DFT results

compound  space group  system  theory  result
tetragonal NiCu3Al4  P4/mmm, #123  -0.75% biaxial strain in the (110) plane  PBEsol  cell volume per atom 12.4 Å³/atom
rhombohedral BiSbTe3  R3m, #160  -  PET-OMat-S+D3(BJ) (machine-learned potential)  heat of formation -0.17 eV atom⁻¹
InGa3O6  R32  -  PBE  calculated density 6.451 g/cm^3; mean distance to the closest neighbouring atom 1.979 angstrom; a-axis lattice constant 5.189 angstrom; unit cell dimension c 27.81 angstrom
rhombohedral bismuth antimonide  R3m, #160  -  LDA  elastic stiffness constant C44 27.15 GPa